La3AuCu2 in P4/mmm, on the lattice of La3AuZn2 by r²SCAN+D3(BJ)-ATM (remark: doubtful) => near-Fermi-level density of states (DOS, window half-width ≈ 0.2 eV) 0.777 states/eV per atom
CsScCdI6 in P312 by DFT-PBEsol (remark: doubtful) => electron band mass 0.88 m_e
Li2BaCaBi2 in P-3m1 by PET-OMat-S (machine-learned potential) => mean atomic volume 29.9 Å3/atom
BaSnS2 in Pm by optB88-vdW => ΔHf -1.52 eV/atom